First-principles data

ordered Hf2.5Ti0.5CN2 (P-3m1), neutral V_Hf defect (site 1 of 3), 36-atom cell by DFT (r2SCAN) -> DOS near EF (about ±0.4 eV) 0.203 states/eV per atom